{"compound": "LaSbS₃", "space_group": "R3c, #161", "method": "HSEsol", "enthalpy of formation [eV atom⁻¹]": -1.32}
{"compound": "WMoO6", "space_group": "Pmn21", "method": "r²SCAN+U", "enthalpy of formation [eV atom⁻¹]": -2.05}